Calculated properties

crystal  system  method  remark  result
2-atom Ti cluster on the β-Si$_{3}$N$_{4}$(10$\bar{1}$0) surface with NH$_{2}$ and NH groups at 4.5 and 4.5 per nm², respectively  most stable configuration found, no reaction with the surface  PBEsol  the same calculation in r2SCAN+rVV10 missed its lab check; rests on an intact structure that is metastable against reacting with the surface; the flat form isn't level  excess energy per atom relative to the bulk metal 2.70 eV; binding energy per atom relative to free atoms (positive = bound) 3.12 eV
a 6-atom Pd cluster on bare NiAl(110)  lowest form found, unreacted with the surface  r²SCAN+rVV10  this method missed its lab check; a larger cell may hold a lower, longer shape; this method wrongly makes the bulk metal magnetic  excess energy per atom relative to the bulk metal 0.02 eV
cluster of 6 niobium atoms on the otherwise adsorbate-free (110) face of rutile TiO$_{2}$  most stable configuration found, no reaction with the surface  rev-vdW-DF2  the same calculation in r2SCAN+rVV10 missed its lab check; rests on an intact structure that is metastable against reacting with the surface; the program warned about an electronic state; a cluster reacted with the surface in this method; depends on the slab's thickness  excess energy per atom relative to the bulk metal 1.25 eV; binding energy per atom relative to free atoms (positive = bound) 6.10 eV; splitting energy into 4-atom + 2-atom adsorbed clusters 0.82 eV; splitting energy into 3-atom + 3-atom adsorbed clusters 2.63 eV
a 5-atom Re cluster on monolayer MoS2  lowest form found, unreacted with the surface  PBEsol  the same calculation in r2SCAN+rVV10 missed its lab check; the program warned about an electronic state  excess energy per atom relative to the bulk metal 3.27 eV; binding energy per atom relative to free atoms (positive = bound) 5.52 eV
GaN(10$\bar{1}$0)-supported Fe_4 cluster (bare support)  most stable configuration found, no reaction with the surface  PBEsol  the same calculation in r2SCAN+rVV10 missed its lab check; rests on an intact structure that is metastable against reacting with the surface; the flat form isn't level  excess energy per atom relative to the bulk metal 1.68 eV; binding energy per atom relative to free atoms (positive = bound) 3.98 eV; splitting energy into 2-atom + 2-atom adsorbed clusters 1.07 eV